diffusion of the pair of substitutional Cl and a vacancy on Si sites along the (114)[1-10] symmetric tilt grain boundary in C11b MoSi2 by r2SCAN meta-GGA (remark: not checked against measurements) => segregation energy relative to the same defect in bulk MoSi$_{2}$ (negative = favourable) -3.22 eV